Calculated properties

r²SCAN+rVV10 predicts that a freestanding ZrO2 membrane with (100) faces and 6 cation layers, derived from the antipolar orthorhombic Pbca polymorph (NH3 adsorbed on both surfaces at 2 per 27 Å² each, indexed to lattice parameters 10.1, 5.3 and 5.1 Å) (remark: not checked against measurements) has a surface energy (mean of both faces, relative to the crystal and free NH3 at 0 K) of 0.49 J/m², an energy relative to the bulk monoclinic (P21/c) phase and free NH3 at 0 K of 158.5 meV per cation, an energy of the crystal that it was cut from relative to the bulk monoclinic (P21/c) phase of 21.0 meV per cation and an energy change from the bare film (per NH3 taken up, negative if favorable) of -1.356 eV.

r²SCAN+rVV10//rev-vdW-DF2 gives the reaction CH2NCHC(CH2)O* → CH2C(O)CHNCH* + H* on Cu(111) (remark: the same calculation in rev-vdW-DF2 missed its lab check) an activation barrier from the adsorbed reactant of 1.37 eV.

rev-vdW-DF2//r²SCAN+rVV10 predicts that the reaction O-H* + Ru(EtCp)2 → O-Ru(EtCp)* + EtCpH (Ru(EtCp)2 = bis(ethylcyclopentadienyl)ruthenium) at a full inhibitor layer of (dimethylamino)trimethylsilane (bound by SiMe3(NMe2) + H* → SiC3H9* + C2H7N; 2.5 per nm²) on amorphous HfO2 with 6.7 OH/nm² (surface cell area 1.19 nm²) (remark: not checked against measurements; an unconfirmed saddle; one patch of a glass that a learned potential made) has a transition-state energy (relative to the separated reactants) of 2.46 eV, an activation barrier (from the adsorbed state) of 3.23 eV and a shift of the transition-state energy by the inhibitor (inhibited less uninhibited surface, each at its best site) of 1.64 eV.

r²SCAN+rVV10 gives the reaction Si-N + HF → Si-F + H-N of one molecule with one Si-N bond in Si-rich a-SiN:H with 13 at.% H (Si52N56H16 model) (at one 1.79 Å bond picked for a low product, with the attacked Si bonded to 3 N and 1 Si, and the leaving N to 3 Si at angles of 111° and 128° to the bond) (remark: the glass is a bond-switching model) a zero-point correction to the energy of the molecule beside the bond before it reacts (relative to the free gas and the empty glass) of 0.07 eV and a zero-point correction to the reaction energy (from the free gas and the empty glass) of 0.15 eV.

r²SCAN+rVV10 predicts that bare Si(111)-(2×2) with adatoms and rest atoms, with adsorbed NH3 (adsorbed without dissociation, 0.65/nm²) has a shortest bond from adsorbate N to surface Si of 2.02 Å and a largest change in N-H bond length on adsorption of 0.005 Å.

ωB97M-V//ωB97X-D3(BJ) gives gaseous toluene a vertical ionization energy of 8.84 eV and an adiabatic ionization energy of 8.63 eV.

r²SCAN+rVV10//rev-vdW-DF2 gives RuH(PF3)2 adsorption on Ru/Si-terminated CsCl-type RuSi(110) (remark: the same calculation in rev-vdW-DF2 missed its lab check) a formation energy (against Ru(s), HF(g), PH3(g) and H2(g)) of -5.77 eV.

HSE06 on r²SCAN geometries predicts that an In atom (bonded to 5 O at 2.09 to 2.24 Å) in amorphous In-Ga-Zn-O (In:Ga:Zn = 2:1:2) (quenched sample no. 3, free of defects) (remark: such values missed their lab check, which had only other elements; a learned potential made the glass) has a quadrupole coupling C_Q of ¹¹⁵In of -175 MHz.

CCSD(T)//ωB97X-D3(BJ) gives the dissociation of CF3 into CF2 and F in the gas phase (remark: not checked against measurements) a bond dissociation energy at 0 K of 3.55 eV.

rev-vdW-DF2 predicts that stepped Ru(10-15) with one top-plane Ru atom replaced by Ni (remark: this method missed its lab check on pure metals) has a substitution energy (Ni taken from ferromagnetic solid Ni, Ru returned to solid Ru) of -0.31 eV and a segregation energy (from the like site 3.9 Å deep, negative if this site is favored) of -0.67 eV.

r²SCAN+rVV10//rev-vdW-DF2 predicts that the step in which adsorbed CHCHCHCHCHCC and adsorbed O react to give adsorbed CCHCHCHCHCC and adsorbed OH on Mo(110) (remark: not checked against measurements) has a reaction energy (each species adsorbed separately) of 0.75 eV.

B2GP-PLYP-D3(BJ)//ωB97X-D3(BJ) predicts that gas-phase ZrF(OH) fragmentation yielding ZrF and OH (remark: not checked against measurements; a ground state's spin is unsure; spin-contaminated) has a bond dissociation energy at 0 K of 5.54 eV.

HSE06 on r²SCAN geometries predicts that an In atom (bonded to 5 O; 3.86 Å from the defect) at an O vacancy (charge +2; the missing O was bonded to 2 In and 1 Ga; nearest metals In at 1.9 Å, In at 2.5 Å, Ga at 2.7 Å, Ga at 3.4 Å and In at 3.8 Å) in underdense amorphous InGaZnO4 of density 4.75 g/cm³ (remark: such values missed their lab check, which had only other elements; a learned potential made the glass) has a quadrupole coupling C_Q of ¹¹⁵In of -222 MHz.

transition-state theory on HSE06-D3(BJ)//r²SCAN+rVV10 predicts that the reaction O-H* + RuCpEt(CO)2 → O-Ru(C5H5)(CO)2* + C2H6 (RuCpEt(CO)2 = dicarbonyl(cyclopentadienyl)(ethyl)ruthenium) on amorphous SiO2 with 4.1 OH/nm² (in-plane cell area 1.45 nm², pressure of the gas 10 Pa) (remark: r2SCAN+rVV10 missed its lab check on sticking probabilities; an approximate top, which may be no true saddle; one patch of a glass that a learned potential made; the slab has a lower form) has a log10 of the net rate per site in s⁻¹, ignoring competing reactions (150 °C) of -1.5, a log10 of the net rate per site in s⁻¹, ignoring competing reactions (250 °C) of -1.5, a log10 of the net rate per site in s⁻¹, ignoring competing reactions (350 °C) of -1.4 and a log10 of the net rate per site in s⁻¹, ignoring competing reactions (450 °C) of -1.3.

r²SCAN with semicore states gives an O atom (bonded to 4 Ga at 1.89 to 2.22 Å) in glassy Ga2O3 (quenched sample no. 3, free of defects) (remark: such values missed their lab check; a learned potential made the glass) a quadrupole coupling C_Q of ¹⁷O of -2.45 MHz.

CCSD(T)//ωB97X-D3(BJ) predicts that dissociative ionization of gaseous HfOCl2 into HfCl2 + O⁺ + 2 e⁻ by electron impact (remark: not checked against measurements; spin-contaminated) has a thermochemical threshold energy at 0 K of 20.74 eV.

r2SCAN predicts that the Σ51 (551)[1-10] symmetric tilt grain boundary in rock-salt MgO (remark: a lower structure may exist) has a radius of the largest interstitial hole, to the nearest nucleus of 1.98 Å.

rev-vdW-DF2 predicts that CH3CHCH* → CH3CCH* + H* on the Mo/N-terminated β-Mo2N(001) surface (remark: this method missed its lab check) has an activation barrier from the adsorbed reactant of 0.32 eV.

CCSD(T)//ωB97X-D3(BJ) predicts that gaseous SiHClBr (name: bromochlorosilyl radical) (remark: not checked against measurements) has a vertical ionization energy of 8.76 eV, a vertical electron affinity of 1.58 eV, an adiabatic electron affinity of 2.47 eV and an anion vertical detachment energy of 3.19 eV.

PBEsol gives GaN:Er (4.17 cat%), layered hexagonal structure with the layers fixed flat (fully relaxed Ga46Er2N48 supercell, one special quasi-random structure) (remark: not checked against measurements) a lattice constant a of 3.337 Å and a lattice constant c of 4.713 Å.

r2SCAN gives F on O's site in amorphous In-Ga-Zn oxide (In:Ga:Zn = 2:3:1) (charge -1, as a fluoride ion, with two electrons trapped near it, with F bonded to Ga at 2.02 Å, In at 2.05 Å) (remark: a learned potential made the glass; the ion has left its site, so it's more like an interstitial near a neutral vacancy) a highest harmonic wavenumber of the defect's atoms, with the host held of 485 cm-1 and a Bader charge of that F of -0.79 e.

harmonic transition-state theory on optB88-vdW//rev-vdW-DF2 predicts that the reaction SiH* → H* + Si* on Si-terminated Mo3Si(110) (remark: the same calculation in rev-vdW-DF2 missed its lab check on barriers) has a log10 of the forward rate constant in s⁻¹ (200 °C) of 9.7, a log10 of the forward rate constant in s⁻¹ (300 °C) of 10.2, a log10 of the forward rate constant in s⁻¹ (400 °C) of 10.6 and a log10 of the backward rate constant in s⁻¹ (300 °C, per site at unit coverages) of 11.4.

r²SCAN+rVV10 gives the reaction C2H4(g) → C2H4* (addition to dangling bonds; one C atom bonds to the bare site) at a bare Si atom at a step's edge on 4H-SiC(000-1) with bilayer-height steps and H termination away from the reaction site (neighbouring Si capped by H, 2.62 nm² simulation cell) (remark: not checked against measurements) a reaction energy (from the separated reactants to the product) of -1.01 eV.

optB88-vdW//r²SCAN+rVV10 gives the reaction Hacac → acac* + H* (by O-H scission, opening one of the surface's Si-N bonds; Hacac = acetylacetone (enol)) on OH- and NH-terminated β-Si3N4(0001) (6.0 OH/nm², 6.0 NH/nm²) (surface cell area 1.50 nm²) (remark: not checked against measurements; the slab has a lower form) a reaction energy (from the separated reactants to the adsorbed products) of 0.70 eV.

transition-state theory on RPBE//r²SCAN+rVV10 gives the reaction CH3* + H* → CH4(g) (recombinative desorption) at two neighbouring top atoms (Ga-CH3 and Ga-H) on otherwise hydrogen-terminated GaN(0001) surface with one substitutional indium atom on the nearest same-sublattice top-layer site not bonded to the reaction site (three out of four top-layer atoms carry H, 1.05 nm² simulation cell) (remark: r2SCAN+rVV10 missed its lab check on barriers) a log10 of the rate constant of crossing the barrier in s⁻¹ (700 °C) of 0.9, a log10 of the rate constant of crossing the barrier in s⁻¹ (900 °C) of 3.0 and a log10 of the rate constant of crossing the barrier in s⁻¹ (1100 °C) of 4.4.

harmonic transition-state theory on rev-vdW-DF2 gives cleavage of bromine from surface-bound SiHBr2, with SiHBr and Br both staying adsorbed, on C54-TiSi2(111) terminated by silicon (remark: this method missed its lab check on barriers; the saddle has no imaginary mode on a rigid slab) a log10 of the forward rate constant in s⁻¹ (200 °C) of 11.4, a log10 of the forward rate constant in s⁻¹ (300 °C) of 11.6, a log10 of the forward rate constant in s⁻¹ (400 °C) of 11.8 and a log10 of the backward rate constant in s⁻¹ (300 °C, per site at unit coverages) of 10.1.

scalar-relativistic r²SCAN gives the Tl + Pb system (two neutral atoms in free space) (most stable electronic state found, E = 0 for the dissociated atoms) (remark: not checked against measurements) an interaction energy (1 Å apart) of 429.8 eV and an interaction energy (1.1 Å apart) of 276.3 eV.

PBEsol (partly with r²SCAN force constants) + T-matrix and Boltzmann transport gives a sodium interstitial in zinc blende GeSi (modeled as ordered, charge state q = +1, no phonon scattering by electrons or holes) (remark: the same calculation in r2SCAN missed its lab check on dopants that give free carriers; the real, disordered material conducts heat much less well) a threshold defect concentration (lowering the lattice thermal conductivity at 300 K by 10%) of 1.7e+19 cm⁻³ and a threshold defect concentration (lowering the lattice thermal conductivity at 300 K by 50%) of 3.1e+20 cm⁻³.

B3LYP-D4/C-PCM predicts that the second intermediate in the aqueous cleavage of the Hf-N bond of Hf(OH)3-NHHf(OH)3 (a cluster model of the oxidised surface of a nitride of Hf) by H2O2 (keeping its O-O bond) (3 further explicit waters, etchant at 1 mol/L, a path on which the metal first binds the new group; at this point: with the bond whole and a new group other than water on the metal) has a Hf-N distance (bond to the leaving group) of 2.372 Å.

ωB97M-V/SMD//B3LYP-D4 predicts that Si–O bond cleavage by aqueous HF2⁻ in the low-k organosilicate cluster model Si(CH3)2(OH)-OSi(OH)3 (1 M etchant, +3 explicit H2O, direct reaction, no adduct formed) (remark: this method missed its lab check; a lower path may exist) has a gas-phase electronic part of the Gibbs energy barrier at 25 °C of -41.2 kJ/mol, a continuum solvation part of the Gibbs energy barrier at 25 °C of 60.5 kJ/mol, a zero-point part of the Gibbs energy barrier at 25 °C of 10.2 kJ/mol, a thermal enthalpy part of the Gibbs energy barrier at 25 °C of 1.4 kJ/mol and an entropic (-TΔS) part of the Gibbs energy barrier at 25 °C of 48.3 kJ/mol.

r²SCAN ΔSCF predicts that an O atom (neighbours Ga at 1.97 Å (which has 5 O), In at 2.15 Å (5 O), Ga at 2.15 Å (6 O), In at 2.28 Å (6 O)) in amorphous In-Ga-O with In:Ga = 1:2 (quenched sample no. 1, free of defects) (remark: not checked against measurements; a learned potential made the glass) has a core-level O 1s binding-energy shift (relative to its element's mean in the defect-free film) of -0.06 eV.

r2SCAN predicts that F interstitial in amorphous In-Ga-Zn-O (In:Ga:Zn = 3:2:1) (total charge -1, fluoride configuration, F forming a 2.07 Å bond to In and a 2.11 Å bond to Zn) (remark: a learned potential made the glass) has a highest harmonic wavenumber of the defect's atoms, with the host held of 426 cm-1 and a Bader charge of that F of -0.79 e.